First-principles data

## Sr₂PdO₃ (Immm), ε_[001] = +1%, uniaxial
r2SCAN meta-GGA results
E_strain: 1.005 meV per atom
uniaxial stress (+ tensile, − compressive): 2.244 GPa

## TlLuS2 (R-3m), +2% uniaxial strain along [0001]
MACE-MPA-0 (machine-learned potential) results
E_strain: 2.176 meV per atom
uniaxial stress (+ tensile, − compressive): 1.350 GPa

## GeSi₂P₄ (P2₁/m), biaxially strained by +2.4% in the (100) plane, cell otherwise fixed
DFT (PBEsol) results
E_strain: 12.04 meV per atom
average in-plane normal stress (+ tensile, − compressive): 3.536 GPa

## CoNiCu₂ (Pmm2), ε_[100] = +1%, uniaxial
EAM (force field) results
E_strain: 0.610 meV per atom
uniaxial stress (+ tensile, − compressive): 1.659 GPa

## BaSrTi₂O₆ (BST 50/50) (Fm-3m), biaxial ε_∥ = -3%, (111) plane
CHGNet 0.3.0 (machine-learned potential) results
E_strain: 23.44 meV per atom
average in-plane normal stress (+ tensile, − compressive): -10.31 GPa

## KSrFe₄As₄ (C2/m), ε_[001] = +1%, uniaxial
SevenNet-0 (machine-learned potential) results
E_strain: 0.463 meV per atom
uniaxial stress (+ tensile, − compressive): 0.795 GPa

## HfSnS₄ (P3m1), biaxial ε_∥ = -1%, (0001) plane
PBE+D3(BJ) results
E_strain: 2.483 meV per atom
average in-plane normal stress (+ tensile, − compressive): -1.667 GPa

## ordered Ge₀.₂₅Si₀.₇₅C (P3m1), biaxially strained by -1.5% in the (0001) plane, cell otherwise fixed
r2SCAN meta-GGA results
E_strain: 9.596 meV per atom
average in-plane normal stress (+ tensile, − compressive): -9.731 GPa

## WMoS₂Se₂ (Cm), ε_[010] = -0.8%, uniaxial
PBE+D3(BJ) results
E_strain: 0.814 meV per atom
uniaxial stress (+ tensile, − compressive): -1.673 GPa

## MoRe₃S₄Te₄ (R3m), biaxial ε_∥ = -3%, (0001) plane
SevenNet-l3i5 (machine-learned potential) results
E_strain: 9.415 meV per atom
average in-plane normal stress (+ tensile, − compressive): -2.387 GPa

## SnSSe (C2/m), ε_[010] = +0.5%, uniaxial
PET-OMAD-S+D3(BJ) (machine-learned potential) results
E_strain: 0.152 meV per atom
uniaxial stress (+ tensile, − compressive): 0.439 GPa

## cubic LaAlO3 (Pm-3m), -4.5% uniaxial strain along [111]
TPSS results
E_strain: 29.60 meV per atom
uniaxial stress (+ tensile, − compressive): -19.49 GPa